Calculations on a lone Pt adatom on stepped Au(111) at the B step (triangular microfacet) with transition-state theory on r²SCAN+rVV10 (remark: this method missed its lab check on barriers; the adatom is metastable, as it's lower once it enters or rearranges the surface) yield an edge-diffusion jump rate per path along the base of the step at 25 °C of 28 s⁻¹, an edge-diffusion jump rate per path along the base of the step at 100 °C of 4200 s⁻¹, an edge-diffusion jump rate per path along the base of the step at 250 °C of 1.3e+06 s⁻¹ and an edge-diffusion jump rate per path along the base of the step at 400 °C of 3.1e+07 s⁻¹.

Calculations on a stepped Cu(100) surface with a single Fe adatom at a close-packed step with transition-state theory on PBEsol with r²SCAN+rVV10's prefactor (remark: the same calculation in r2SCAN+rVV10 missed its lab check on barriers) yield an edge-diffusion jump rate per path along the base of the step at 25 °C of 470000 s⁻¹, an edge-diffusion jump rate per path along the base of the step at 100 °C of 1.1e+07 s⁻¹, an edge-diffusion jump rate per path along the base of the step at 250 °C of 3.8e+08 s⁻¹ and an edge-diffusion jump rate per path along the base of the step at 400 °C of 2.8e+09 s⁻¹.

Calculations on a stepped Ni(100) surface with a single Co adatom at a close-packed step with transition-state theory on RPBE (remark: the same calculation in r2SCAN+rVV10 missed its lab check on barriers) yield an edge-diffusion jump rate per path along the base of the step at 25 °C of 160000 s⁻¹, an edge-diffusion jump rate per path along the base of the step at 100 °C of 5.1e+06 s⁻¹, an edge-diffusion jump rate per path along the base of the step at 250 °C of 2.7e+08 s⁻¹ and an edge-diffusion jump rate per path along the base of the step at 400 °C of 2.4e+09 s⁻¹.

With transition-state theory on PBEsol, we obtain for a single Co adatom at an A step (with a square microfacet) of Zr(0001) (remark: the same calculation in r2SCAN+rVV10 missed its lab check on barriers; functionals disagree on its spin) an edge-diffusion jump rate per path along the base of the step at 25 °C of 5.1 s⁻¹, an edge-diffusion jump rate per path along the base of the step at 100 °C of 1300 s⁻¹, an edge-diffusion jump rate per path along the base of the step at 250 °C of 680000 s⁻¹ and an edge-diffusion jump rate per path along the base of the step at 400 °C of 2.2e+07 s⁻¹.

With transition-state theory on r²SCAN+rVV10 with PBEsol's prefactor, we obtain for an isolated Hf adatom at the A-type step (square microfacet) of Rh(111) (remark: this method missed its lab check on barriers; the slab's magnetism may be an artefact) an edge-diffusion jump rate per path along the base of the step at 25 °C of 62000 s⁻¹, an edge-diffusion jump rate per path along the base of the step at 100 °C of 2e+06 s⁻¹, an edge-diffusion jump rate per path along the base of the step at 250 °C of 1.1e+08 s⁻¹ and an edge-diffusion jump rate per path along the base of the step at 400 °C of 9.8e+08 s⁻¹.

Calculations on an isolated Ni adatom at the A-type step (square microfacet) of Os(0001) with transition-state theory on PBEsol with r²SCAN+rVV10's prefactor (remark: the same calculation in r2SCAN+rVV10 missed its lab check on barriers) yield an edge-diffusion jump rate per path along the base of the step at 25 °C of 0.00027 s⁻¹, an edge-diffusion jump rate per path along the base of the step at 100 °C of 0.56 s⁻¹, an edge-diffusion jump rate per path along the base of the step at 250 °C of 3500 s⁻¹ and an edge-diffusion jump rate per path along the base of the step at 400 °C of 450000 s⁻¹.

With transition-state theory on RPBE with r²SCAN+rVV10's prefactor, we obtain for a lone Nb adatom on stepped Ir(111) at the B step (triangular microfacet) (remark: the same calculation in r2SCAN+rVV10 missed its lab check on barriers) an edge-diffusion jump rate per path along the base of the step at 25 °C of 11 s⁻¹, an edge-diffusion jump rate per path along the base of the step at 100 °C of 2000 s⁻¹, an edge-diffusion jump rate per path along the base of the step at 250 °C of 720000 s⁻¹ and an edge-diffusion jump rate per path along the base of the step at 400 °C of 1.9e+07 s⁻¹.

With transition-state theory on PBEsol, we obtain for a single Zn adatom at an A step (with a square microfacet) of Pd(111) (remark: the same calculation in r2SCAN+rVV10 missed its lab check on barriers) an edge-diffusion jump rate per path along the base of the step at 25 °C of 55000 s⁻¹, an edge-diffusion jump rate per path along the base of the step at 100 °C of 2.1e+06 s⁻¹, an edge-diffusion jump rate per path along the base of the step at 250 °C of 1.4e+08 s⁻¹ and an edge-diffusion jump rate per path along the base of the step at 400 °C of 1.4e+09 s⁻¹.